Computed values

Cl/Si(110), reaction GeH2(g) + Cl* → GeH2Cl* (insertion in a surface bond) at a surface Si atom, A = 1.25 nm² per surface cell by HSE06-D3(BJ)//r2SCAN+rVV10 (remark: not checked against measurements; includes the strain of a crowded layer) -> E_ads of the unreacted molecule (negative = bound) -0.46 eV, ΔE_rxn from the separated reactants to the product -0.37 eV